Q: What does transition-state theory on HSE06-D3(BJ)//r²SCAN+rVV10 with a CCSD(T) cluster correction give for the reaction O-AlMe2* + H2O2 → O-AlMe(OOH)* + CH4 (co-reactant's ligand exchange; following O-H* + AlMe3 → O-AlMe2* + CH4; the grafted Al is bonded to one O and one OH of the surface) on α-cristobalite SiO2(101) with 4.9 single silanols per nm² (1.63 nm² cell) (remark: r2SCAN+rVV10 missed its lab check on barriers)?
A: The log10 of the pseudo-first-order rate constant (s⁻¹) for reaction of a free site with the gas at 1 Torr and 100 °C is -0.9, the log10 of the pseudo-first-order rate constant (s⁻¹) for reaction of a free site with the gas at 1 Torr and 200 °C is -0.4, the log10 of the pseudo-first-order rate constant (s⁻¹) for reaction of a free site with the gas at 1 Torr and 300 °C is 0.0, the log10 of the pseudo-first-order rate constant (s⁻¹) for reaction of a free site with the gas at 1 Torr and 400 °C is 0.2, the log10(k_f/s⁻¹) at 100 °C starting from the adsorbed pre-reaction complex is 0.1 and the log10(k_f/s⁻¹) at 200 °C starting from the adsorbed pre-reaction complex is 2.7.

Q: What does all-electron r²SCAN ΔSCF on r²SCAN+rVV10 geometries give for a C atom (bonded to 3 H and C; one of 2 alike) of gaseous 2,3-dimethyl-1,3-butadiene (dmbd) (isolated molecule)?
A: The C 1s chemical shift referenced to the carbon atom bonded to 4 H in the free CH4 molecule is -0.23 eV.

Task: estimate the optB88-vdW//rev-vdW-DF2 result for the reaction CoCp(CO)2(g) + 1/2 CH3OH(g) → Co(s) + CpH(g) + 1/2 HCHO(g) + 2 CO(g) (remark: this method missed its lab check, putting depositions too far uphill).
Answer: reaction energy (electronic) 2.23 eV, ΔG_rxn (200 °C, each gas at 1 bar) 0.64 eV, ΔG_rxn (300 °C, each gas at 1 bar) 0.35 eV and ΔG_rxn (400 °C, each gas at 1 bar) 0.07 eV

Q: What does LAK ΔSCF on r²SCAN geometries give for a Ga atom (with a share of the trapped electrons; neighbours O at 1.88, 1.90 and 1.95 Å; nearest metal In at 2.70 Å; 4.09 Å from the defect) at interstitial H (charge -1; as a hydroxyl; nearest metals Ga at 2.3 Å, Ga at 2.5 Å, In at 2.6 Å, Ga at 2.6 Å and In at 2.9 Å) in amorphous ternary oxide containing indium and gallium in a mole ratio of 1 to 1 (remark: not checked against measurements; a learned potential made the glass; metals trap two of the electrons, and in HSE06 such forms are almost never as stable as charge +1; includes a lasting rearrangement of the glass; without the cell's charged background, about 0.2 eV higher per unit of positive charge)?
A: The ΔBE(Ga 2p) relative to the Ga mean in the defect-free film is -0.23 eV.

Q: What does r²SCAN+rVV10 give for a surface Rh atom (bonded to 9 Rh, and to O of the adsorbate; 0.1 Å above the adsorbate-free surface's top heavy atom; one of 3 alike) beside intact adsorbed Ti(OMe)4 on clean Rh(111) (coverage 1.01 per nm²)?
A: The shortest Rh-Rh bond distance is 2.67 angstrom, the longest Rh-Rh bond distance is 2.73 angstrom and the length of the Rh-O bond to the adsorbed species is 2.11 angstrom.

Task: estimate the HSE06 ΔSCF on r²SCAN geometries result for As on C's site next to Be on C's site in C [Fd-3m] (charge +1, atom: C with 3 C at 1.52 to 1.54 Å and 1 As at 1.84 Å, 1.8 Å from the defect) (remark: such values missed their lab check; one k-point can split like atoms by about 0.3 eV).
Answer: C 1s core-level binding energy shift from the defect-free crystal 0.29 eV

Q: What does r²SCAN ΔSCF on HSE06 geometries give for an O atom (bonded to 2 Hf at 1.94 to 1.97 Å with an angle of 118°; 2.9 Å from the defect's centre; 6.2 Å into the amorphous HfO2 from the interface) at an O vacancy (charge 0; 5.5 Å into the amorphous HfO2 from the interface) in a stack of amorphous HfO2 on an amorphous In3GaZn2O8 substrate (remark: atoms' shifts narrowly missed their lab check; one small model of the interface)?
A: The O 1s core-level shift relative to the same atom in the defect-free structure is 0.03 eV.

Q: What does LC-ωPBE-D3(BJ)/SMD//B3LYP-D4 give for the scission of the germanium–oxygen bond in Ge(OH)3-OSiH3 (a molecular model for the oxide of SiGe) by H3PO4 in water (4 further explicit waters, etchant at 1 mol/L, an alternative to the lowest path found, associative path) (remark: this method missed its lab check)?
A: The effective activation Gibbs energy at 25 °C (maximum rise above the lowest preceding minimum, reactants included) is 60.7 kJ mol⁻¹.

Task: estimate the r2SCAN meta-GGA result for heavily oxygen-doped GaP (F-43m, 1.5×10²¹ dopant atoms/cm³ on 6.25% of the phosphorus sites) (periodic array of neutral dopants, at the undoped r2SCAN lattice, no spin-orbit coupling) (remark: not checked against measurements).
Answer: calculated mean in-gap impurity-band position ⟨E_IB⟩ − E_VBM 1.36 eV, calculated offset from the valence band maximum to the bottom of the in-gap dopant band 0.76 eV, calculated E_max(in-gap impurity band) − E_v 1.55 eV, in-gap impurity band (IB) occupancy 50 %, O contribution to the impurity band in the band gap 8 % and contribution of the atoms neighboring O to the in-gap impurity band 38 %

Task: estimate the HSE06 on r²SCAN geometries result for an O atom (bonded to 2 Ga and 2 Zn; to 2 Ga and 1 Zn without the defect; 3.90 Å from the defect) at an O vacancy (charge +2; the missing O was bonded to 2 Ga and 1 Zn; nearest metals Zn at 1.8 Å, Ga at 2.0 Å, Ga at 2.4 Å, Ga at 3.0 Å and Zn at 3.2 Å) in amorphous ternary oxide containing gallium and zinc in a mole ratio of 1 to 1 (remark: such values missed their lab check; a learned potential made the glass).
Answer: ¹⁷O C_Q 2.60 MHz

Q: What does ωB97M-V/SMD//B3LYP-D4 give for the cleavage of the Ge–Ge bond in GeH2(GeH3)-GeH3 (Ge cluster model) by HF in aqueous solution (2 further explicit waters, etchant at 1 mol/L, direct path with no adduct) (remark: this method missed its lab check; the change with temperature is unreliable; ωB97M-V's barriers for Ge and SiGe are far above those from measured etch rates)?
A: The effective activation Gibbs energy at 80 °C (maximum rise above the lowest preceding minimum, reactants included) is 182.1 kJ mol⁻¹ and the log10 of the per-bond transition state theory rate in s⁻¹ at 80 °C in 1 M etchant is -14.1.

Task: estimate the r²SCAN+rVV10 result for planar-constrained hexagonal h-GaN with 8.33% of the cations replaced by Mg and 8.33% by Ti (clamped to the wurtzite phase's (0001) plane at 0% biaxial strain, one quasi-random Ga40Mg4Ti4N48 cell).
Answer: cell volume per cation 21.80 Å^3, axial ratio 1.530 and half the trace of the in-plane stress tensor (tensile positive) -20.0 GPa

Task: estimate the DD-r²SCAN result for W on Hf's site next to a vacancy of O in HfZrO4 [Pc] (an ordered alloy, in its lowest form at each charge) (remark: the spin is unsure; not checked against measurements).
Answer: lowest principal value of the elastic dipole tensor for q = +2, E_F = E_VBM (positive = expansive) -13.3 eV, intermediate principal component of the defect elastic dipole in charge state +2, Fermi energy at the valence-band maximum, positive for a defect that expands the host -9.7 eV and largest elastic dipole eigenvalue at charge +2, Fermi energy at the valence-band maximum (positive if the lattice expands) 0.5 eV

Q: What does HSE06 hybrid DFT give for Ba on Hf's site next to a vacancy of O in monoclinic HfO2 [P21/c] (charge -1, spin 1/2, on the O site with 3 Hf at a mean 2.08 Å, about C1 symmetry, nucleus: Hf with 6 O at 2.07 to 2.19 Å, with the most spin) (remark: hardly checked against measurements for such a metal; the orbital term is left out, and may be large; the isotropic part lacks core polarization)?
A: The ¹⁷⁷Hf HFC principal value A_ii (lowest in magnitude) is 217 MHz, the principal component of A(¹⁷⁷Hf) with the second-largest magnitude is 225 MHz and the ¹⁷⁷Hf principal hyperfine coupling constant (largest in magnitude) is 267 MHz.

Q: What does HSE06+D3(BJ) give for an O vacancy near the a-Al2O3/monolayer-MoS2 interface (5.3 Å into the amorphous Al2O3 from interface 2, at a site bonded to 3 Al, Fermi level at the VBM of monolayer MoS2, against O2 molecules) (remark: one site in one model; not checked against measurements)?
A: The E^f (q = +1) is 4.52 eV and the E^f (q = 0) is 6.65 eV.

Task: estimate the r²SCAN+rVV10//rev-vdW-DF2 result for Ni(CH2CHCH)* dissociation to Ni* + CH2CHCH* over Al-terminated Ni2Al3(10-11) (remark: the same calculation in rev-vdW-DF2 missed its lab check).
Answer: E_TS − E_IS, with the adsorbed reactant as initial state 0.60 eV

Task: estimate the r²SCAN on HSE06 geometries result for an Ir_Ga center in monoclinic Ga2O3 (charge +2, spin 1, on the Ga site with 6 O at a mean 2.00 Å, about Cs symmetry, nucleus: Ga with 4 O at 1.82 to 1.90 Å, 3.41 Å from the atom with the most spin, mean of 2 alike).
Answer: ⁶⁹Ga quadrupolar coupling constant C_Q 24.0 MHz and atomic spin population (Voronoi partitioning) 0.000 electrons

Q: What does r2SCAN meta-GGA give for an O atom (bonded to 3 In and 1 Ga; to 2 In and 1 Ga without the defect; 2.40 Å from the defect) at interstitial H (charge -1; as a hydroxyl; nearest metals Ga at 2.4 Å, Ga at 2.4 Å, In at 3.0 Å, In at 3.0 Å and Zn at 3.3 Å) in amorphous multicomponent oxide with In, Ga and Zn cations in a mole ratio of 3:1:1 (remark: not checked against measurements; a learned potential made the glass; metals trap two of the electrons, and in HSE06 such forms are almost never as stable as charge +1; includes a lasting rearrangement of the glass; without the cell's charged background, about 0.2 eV higher per unit of positive charge; with the core hole its sign may differ)?
A: The initial-state O 1s core-level binding energy shift relative to the O average in the defect-free film is 0.22 eV and the defect-induced initial-state shift in the O 1s binding energy of the same atom is 0.00 eV.

Q: What does DFT-LDA give for P42/nmc tetragonal Hf0.5Zr0.5O2 containing 6.25% yttrium and 3.12% tungsten on the metal sites (stress-free, one quasi-random Zr15Hf14Y2WO64 cell) (remark: not checked against measurements)?
A: The pseudocubic short-axis length is 5.031 angstrom, the pseudocubic lattice parameter b_pc, with a_pc ≤ b_pc ≤ c_pc is 5.060 angstrom and the largest of the three pseudocubic cell lengths is 5.094 angstrom.

Q: What does LAK on r²SCAN geometries give for heavily silicon-doped BAs (F-43m, 2.3×10²¹ dopant atoms/cm³ on 6.25% of the boron sites) (periodic array of neutral dopants, at the undoped r2SCAN lattice, no spin-orbit coupling) (remark: the same calculation in HSE06 missed its lab check)?
A: The calculated shift in band-gap energy when the undoped host is given as many electrons, balanced by a uniform positive background charge is -0.019 eV, the optical mass of the pristine host at the same free-electron density with compensating jellium is 0.419 m0 and the bare plasma energy of the jellium-doped host at the same electron density is 2.74 eV.

Task: estimate the HSE06 (partly with r²SCAN force constants) + T-matrix and Boltzmann transport result for a Mn_i center in β-SiC (charge +1, no free-carrier scattering, 1e20 defects/cm³) (remark: the same calculation in r2SCAN missed its lab check on dopants that give free carriers; the defect's scattering is probably a little low).
Answer: average phonon-defect scattering rate at 2 THz 0.31 ns⁻¹, average phonon-defect scattering rate at 3 THz 1.8 ns⁻¹, average phonon-defect scattering rate at 4 THz 6.3 ns⁻¹, average phonon-defect scattering rate at 6 THz 34 ns⁻¹, average phonon-defect scattering rate at 8 THz 94 ns⁻¹ and average phonon-defect scattering rate at 12 THz 110 ns⁻¹

Q: What does HSE06 on r²SCAN geometries give for a Zn atom (bonded to 4 O; 3.25 Å from the defect) at an O vacancy holding one H (charge +1; as H on metal; the missing O was bonded to 1 Ga and 2 Zn; nearest metals Ga at 1.7 Å, Zn at 1.9 Å, Zn at 2.1 Å, Ga at 3.2 Å and Zn at 3.2 Å) in amorphous Ga-Zn oxide (Ga:Zn = 1:5) (remark: such values missed their lab check; a learned potential made the glass)?
A: The ⁶⁷Zn C_Q is 47.6 MHz.

Q: What does HSE06 hybrid DFT give for Sn on Zr's site in monoclinic ZrO2 [P21/c] (charge -1, spin 1/2, about C1 symmetry, nucleus: Zr with 7 O at 2.07 to 2.27 Å, 3.52 Å from the atom with the most spin) (remark: this charge is never the stable one; the isotropic part is numerically unsure by about 3 MHz; the isotropic part lacks core polarization)?
A: The ⁹¹Zr hyperfine interaction tensor eigenvalue closest to zero is 3.44 MHz, the ⁹¹Zr principal hyperfine coupling constant of intermediate magnitude is 3.96 MHz and the zirconium-91 principal hyperfine coupling (largest in magnitude) is 4.66 MHz.

Task: estimate the RPBE on r²SCAN geometries result for Os migration by the vacancy mechanism in ZrC [Fm-3m] (on C's site, paired with a vacancy of C) (remark: the same calculation in r2SCAN missed its lab check).
Answer: Q at fixed vacancy concentration 1.32 eV

Q: What does DFT (PBEsol) give for an isolated Pt atom adsorbed on the basal plane of single-layer 1T-HfSe2 (remark: the same calculation in r2SCAN+rVV10 missed its lab check on metal adatoms)?
A: The adsorption energy referenced to the isolated gas-phase atom (negative if bound) is -5.397 eV.

Task: estimate the HSE06 hybrid DFT result for the (Ga_In–Ga_In) defect complex in bixbyite In2O3 (charge +1, spin 1/2, on the In site with 6 O at a mean 2.18 Å and the In site with 6 O at a mean 2.19 Å, about C1 symmetry, nucleus: O with 4 In at 2.13 to 2.27 Å, 2.65 Å from the atom with the most spin).
Answer: smallest-magnitude principal value of the ¹⁷O hyperfine tensor 2.21 MHz, intermediate-magnitude principal value of the ¹⁷O hyperfine tensor 2.60 MHz, ¹⁷O principal hyperfine coupling constant (largest in magnitude) -38.8 MHz and core-polarization contribution to the ¹⁷O isotropic hyperfine coupling constant 11.7 MHz

Q: What does G0W0@ωB97X-D3(BJ)//ωB97X-D3(BJ) give for gaseous Mo(NMe2) (name: (dimethylamido)molybdenum) (remark: not checked against measurements)?
A: The binding energy of the occupied level numbered 1 from the HOMO, degenerate sets counted once is 6.3 eV, the binding energy of the occupied level numbered 2 from the HOMO, degenerate sets counted once is 7.2 eV, the binding energy of the occupied level numbered 3 from the HOMO, degenerate sets counted once is 7.9 eV, the binding energy of the occupied level numbered 4 from the HOMO, degenerate sets counted once is 8.1 eV, the binding energy of the occupied level numbered 5 from the HOMO, degenerate sets counted once is 9.3 eV and the binding energy of the occupied level numbered 6 from the HOMO, degenerate sets counted once is 11.0 eV.

Q: What does r2SCAN meta-GGA give for the F-43m GaSb host with zinc incorporated at 3.12% of the gallium lattice positions (5.5×10²⁰ cm⁻³) (periodic array of neutral dopants, at the undoped r2SCAN+rVV10 lattice, no spin-orbit coupling) (remark: the same calculation in HSE06 missed its lab check)?
A: The calculated ΔE_g on doping (host-like band edges) is 0.002 eV.

Task: estimate the r2SCAN meta-GGA result for Cu on Zn's site at the Zn core of the 30° Shockley partial in ZnSe [F-43m] (Burgers vector 1/6⟨112⟩, line along ⟨110⟩, glide plane (111), core structure: glide set, unreconstructed, one defect per 16.0 Å of line).
Answer: distance between Cu and its closest neighboring atom at the core, charge -1 2.32 angstrom, Löwdin charge on Cu at the dislocation core in charge state -1 0.58 e, distance of the lowest-energy site from the dislocation core centre, charge state -1 0.2 angstrom and Voronoi excess volume, before segregation, of its most favourable core site at charge -1 14.5 %

Q: What does rev-vdW-DF2 give for the band of the antisymmetric Si-N stretch of N bonded to Hf and two Si (one mode per cell) at the reacting site after the step N-H* + HfCl4 → N-HfCl3* + HCl on β-Si3N4(0001) with 6.0 NH2 and 6.0 NH per nm² (1.5 nm² cell) (remark: the product may have lower forms)?
A: The ⟨d⟩ of the stretching bonds is 1.714 angstrom.

Q: What does DFT (PBEsol) give for the isolated W adatom on Re(0001) at an A step (square microfacet)?
A: The energy at the lower step edge relative to the terrace is -1.226 eV.

Task: estimate the r2SCAN meta-GGA result for an O atom (bonded to 4 In; 3.15 Å from the defect) at interstitial H (charge -1; as a hydroxyl; nearest metals Ga at 2.3 Å, In at 2.4 Å, In at 2.5 Å, In at 2.7 Å and In at 2.8 Å) in amorphous ternary oxide containing indium and gallium in a mole ratio of 2 to 1 (remark: such values missed their lab check; a learned potential made the glass; it may ionize in a larger cell; metals trap two of the electrons, and in HSE06 such forms are almost never as stable as charge +1).
Answer: ¹⁷O C_Q 1.62 MHz and asymmetry η_Q of the quadrupole coupling tensor 0.61